ClLi (11-20) surface (P6_3/mmc), 10.6 Å film by HSE12s -> computed band gap 7.5 eV [measured: bulk ClLi (Fm-3m): band gap = 9.5 eV (approximate, exciton absorption not clearly separated, optical absorption)]